Calculated properties

harmonic transition-state theory on r²SCAN+rVV10//rev-vdW-DF2 gives the dissociation of adsorbed CH3C(CH2)CH3 into adsorbed CH3C(CH2)CH2 and H on Ru(10-15) (remark: the same calculation in rev-vdW-DF2 missed its lab check on barriers) a 200 °C forward rate constant, log10(k/s⁻¹) of 12.2, a 300 °C forward rate constant, log10(k/s⁻¹) of 12.3, a 400 °C forward rate constant, log10(k/s⁻¹) of 12.4, a log10 of the backward rate constant in site⁻¹ s⁻¹ at 300 °C and unit coverages of 5.4 and a reactive sticking coefficient at 300 °C (log10) of 0.0.
harmonic transition-state theory on r²SCAN+rVV10//rev-vdW-DF2 predicts that the decomposition of surface-bound SiH3CH3 to surface-bound CH3 and SiH3 on silicon-terminated tetragonal MoSi2(112) (remark: the same calculation in rev-vdW-DF2 missed its lab check on barriers; the surface itself rearranges) has a 200 °C forward rate constant, log10(k/s⁻¹) of -1.9, a 300 °C forward rate constant, log10(k/s⁻¹) of 0.4, a 400 °C forward rate constant, log10(k/s⁻¹) of 2.0, a log10 of the backward rate constant in site⁻¹ s⁻¹ at 300 °C and unit coverages of -9.9 and a reactive sticking coefficient at 300 °C (log10) of -11.8.